First-principles data

[SCAN] TiSiO₄ (Cmmm): calculated band gap = 1.4 eV
[r2SCAN+D3(BJ)+SOC] Ti₁₅In₆Bi₂As (Fmmm): calculated band gap = 0.0 eV
[HISS] C₅H₅NS₃ (P-1): calculated band gap = 3.1 eV
[r2SCAN+D4] LuF3 (Pm-3m), +1.2% uniaxial strain along [001]: calculated band gap = 6.7 eV
[HSE06] CrS (P6₃/mmc), under biaxial strain of -1.2% in the (0001) plane: calculated band gap = 0.0 eV
[SOGGA] Ni₃PdPt₄Ga₄ (Cm), constrained to the Ni₃PdPt₄Sn₄ lattice: calculated band gap = 0.0 eV
[HSE06] Ge₂Bi₂S₅ (P3m1), 43% unlike-species pairs, P3m1 ordering: calculated band gap = 0.6 eV
[HSE06] 1:2 ordered perovskite Ba₃NiNb₂O₉: calculated band gap = 4.3 eV
[PBEsol+D3(BJ)] B₂PSb (I-42d), constrained to the B₂PAs lattice: calculated band gap = 0.8 eV
[HSE06] Nb3MoCu2Al6 (P3m1), +4.5% shear strain between [11-20] and [0001]: calculated band gap = 0.0 eV
[AM05] Zn₄Hg₃Se₃Te₄ (R3m), +2% biaxial (0001) strain at constant perpendicular cell length: calculated band gap = 0.0 eV
[r2SCAN] Cr₃Pt₅ (P4/mmm), constrained to the V₃Pt₅ lattice: calculated band gap = 0.0 eV
[N12-SX] Pb₅Si₄C₃ (Pm): calculated band gap = 0.0 eV
[evGW0@r2SCAN] Al₃AsS₃ (Cm): calculated band gap = 2.9 eV
[HSE06] ZrTa₂Se₄Te₂ (P3m1): calculated band gap = 0.0 eV
[HSE06] Zn₂HgS₂Te (I-4m2), external pressure of 6 GPa: calculated band gap = 1.5 eV
[HSE06] ScInSe₂ (R-3m): calculated band gap = 0.5 eV
[r2SCAN] Au₄CuIn₄ (I-42m): calculated band gap = 0.0 eV
[PBEsol+DMFT] SrNbAsO₂ (P4/mmm): calculated band gap = 0.0 eV
[HSE06] L12 TiIr₃: calculated band gap = 0.0 eV
[r2SCAN] RbKMgSnTe4 (P422): calculated band gap = 1.0 eV
[DD-RSH-CAM] MgPbMo₂O₈ (I-4): calculated band gap = 4.0 eV
[PBEsol+DMFT] Ru₂Co₄Ag (R3m): calculated band gap = 0.0 eV
[r2SCAN] InScN₂ (P-3m1), 25% unlike-species pairs, P-3m1 ordering: calculated band gap = 1.1 eV